First-principles data

GeSi4 (R3m), neutral Si interstitial, 40-atom cell by LDA -> calculated gap between filled and empty levels 0.000 eV
In7PAs6 (R3), neutral interstitial Cu, supercell of 28 atoms by PBEsol -> calculated gap between filled and empty levels 0.000 eV